DFT results

| Compound | Space group | Method | ΔEf [eV atom⁻¹] |
|---|---|---|---|
| KMgNiCl6 | C2 | r²SCAN+U+rVV10 | -1.48 |
| ordered Hf₀.₅Zr₀.₅Al₃ | No. 107 | r2SCAN | -0.48 |
| K₂Na₄Ge₂O₇ | No. 4 | r2SCAN | -1.90 |
| YRh₄Sn₆ | No. 121 | r2SCAN | -0.60 |
| CoFe₅(PO₄)₆ | No. 146 | r²SCAN+U | -2.11 |
| ThGe₂ | No. 65 | r2SCAN | -0.67 |
| V₆MoRu₅ | No. 65 | r2SCAN | -0.32 |
| Ag₆Cu₃F₁₄ | No. 1 | r²SCAN+U | -1.46 |
| Sc₆Co₅ | No. 71 | r2SCAN | -0.21 |
| ZrCoPt₂ | No. 123 | r2SCAN | -0.81 |
| CoNiGe₄ | No. 166 | r2SCAN | -0.08 |
| TiNiRuRh | Pmmm | r2SCAN | -0.45 |
| KHIBr | No. 6 | r²SCAN+rVV10 | -0.94 |
| BaAg₄Al | No. 187 | r2SCAN | -0.16 |
| MgAg4Ga4 | C2/m | r2SCAN | 0.01 |
| NiGaTe₂ | No. 122 | r²SCAN+rVV10 | -0.22 |